Simulation summary

compound, space group, method, E_form [eV per atom], experiment
Ba(BF4)3, "P6_3/m, No. 176", r2SCAN meta-GGA, -3.10, -
Pd6Au2Ga, P42/mnm, r2SCAN meta-GGA, -0.24, -
NiPtTe4, "P2/m, No. 10", r2SCAN+rVV10, -0.33, -
Li2PbNpCl8, "P-1, No. 2", r2SCAN+U, -1.87, -
FePt12In3, "P4/mmm, No. 123", r2SCAN meta-GGA, -0.40, -
Zn3In5, P-1, r2SCAN meta-GGA, 0.06, -
BaAgCuF6, C2, r2SCAN+U, -2.42, -
YNiIn6, "P4/mmm, No. 123", r2SCAN meta-GGA, -0.21, -
Er5Co2Te2, "Cmcm, No. 63", r2SCAN meta-GGA, -0.79, -
Y3Ni2Ge2, "Immm, No. 71", r2SCAN meta-GGA, -0.76, -
Ba6Bi2NS, Fm-3m, r2SCAN+rVV10, -1.24, -
Rb3At2Br, "Immm, No. 71", r2SCAN+rVV10, -1.66, -
DyMgPd, "P-62m, No. 189", r2SCAN meta-GGA, -0.70, -
Zr9C4O2, "P-3c1, No. 165", r2SCAN meta-GGA, -1.28, -
Ce2PaUN4, P2/m, r2SCAN meta-GGA, -1.70, -
CsAgHBr3, "C2/m, No. 12", r2SCAN+rVV10, -0.86, -
Y2Zn12Ga5, "R-3m, No. 166", r2SCAN meta-GGA, -0.20, -
AgAu5, "Cm, No. 8", r2SCAN meta-GGA, -0.03, -
CsBaMoF6, Imma, r2SCAN+U, -3.33, -
CsAgNpSe3, "Cmcm, No. 63", r2SCAN+rVV10, -1.35, -
Zr2Cu5Zn12, "R-3m, No. 166", r2SCAN meta-GGA, -0.20, -
CuAgAuGa, "F-43m, No. 216", r2SCAN meta-GGA, -0.04, -
SrLaCu10, "Pmmm, No. 47", r2SCAN meta-GGA, -0.09, -
Na4Ni3Sb2O10, "C2/m, No. 12", r2SCAN+U, -1.70, -
Sc3Ag2Zn, P-3m1, r2SCAN meta-GGA, -0.31, -
VSe2, Fmm2, r2SCAN+rVV10, -0.85, -
PbS, "P6_3/m, No. 176", r2SCAN+rVV10, -0.54, "PbS (galena, Fm-3m): formation enthalpy -24 kcal/mol (298 K)"
Hf2PtCu, P21/m, r2SCAN meta-GGA, -0.70, -
AcIF2, "P-3m1, No. 164", r2SCAN+rVV10, -3.73, -
K2AsS3, C2/m, r2SCAN+rVV10, -0.93, -
Mg2NiPdGa4, "Amm2, No. 38", r2SCAN meta-GGA, -0.41, -
Ni2InSi, "P6_3/mmc, No. 194", r2SCAN meta-GGA, -0.34, -